Calculated properties

compound	symmetry	theory	result
Mn6Fe	C2/m, monoclinic	r²SCAN	modulus of elasticity in shear 50 GPa; modulus of elasticity in tension 125 GPa
Cr2UO6	P-31m, trigonal	HSE06	calculated direct band gap 2.74 eV